formula, symmetry, system, observed, functional, remark, result
CoSnCl6, "R3, rhombohedral", "2D sheet, 2-layer-thick film", -, rev-vdW-DF2, -, work function 6.53 eV
wurtzite InN, P63mc, "(10-10) surface, 9.2 Å film", -, PBE+D3, -, ionization potential 5.13 eV
3C-silicon carbide, "F-43m, cubic", -, -, rSCAN, doubtful: it includes the strain energy of another functional's geometry, energy of mixing from C and Si in the Fd-3m structure -313.3 meV/atom
AlCo, P-6m2, "(11-20) surface, 5.4 Å film", -, GGA-PBEsol, -, density of states within about 0.2 eV of the Fermi level 0.931 states/eV per atom; spin polarisation near the Fermi level -38.19 %; largest spin moment on one atom 0.981 μB
TiWO5(1 0 0) surface, "Pmn21, orthorhombic", 9.4 Å thin film, -, WC, -, electron affinity 5.59 eV
ZnSiO3 (zinc metasilicate), "C2/m, monoclinic", "(1 0 0) face, 5.9 Å thin film", -, GGA-PBEsol, -, calculated band gap 2.55 eV
CaMnSn, P4/nmm, "(100) surface, 11.1 Å film", -, r²SCAN, not the ground state, work function 3.38 eV
ordered Zr0.4Ti0.6N, "R-3m, rhombohedral", "Hf-for-Zr substitution (HfZr), site fraction 1/8", -, r²SCAN, -, density of states within about 0.4 eV of the Fermi level 0.373 states/eV per atom
Ni3Al4(0 0 1) surface, "C2/m, monoclinic", 9.1 Å thin film, -, r²SCAN, -, work function 4.50 eV
TiVO4, P-421m, -, -, GGA-PBEsol, -, density of states within about 0.4 eV of the Fermi level 0.393 states/eV per atom; spin polarisation near the Fermi level 80.89 %; shear modulus (Hill average) 102.9 GPa; Young's modulus (Hill average) 269.4 GPa; elastic constant C11 296.7 GPa; elastic constant C12 213.0 GPa
cubic mercury telluride(1 1 0) surface, "F-43m, cubic", 9.2 Å thin film, HgTe (F-43m): electron affinity = 5.5 eV, GGA-PBE, -, electron affinity 4.21 eV
PtNiAl3, P3m1, -, -, r2SCAN+rVV10, -, elastic constant C33 322.8 GPa; elastic constant C44 94.68 GPa; Poisson's ratio (Hill average) 0.261; longitudinal speed of sound in a polycrystal 6.045 km/s; transverse speed of sound in a polycrystal 3.439 km/s; elastic Debye temperature 464.7 K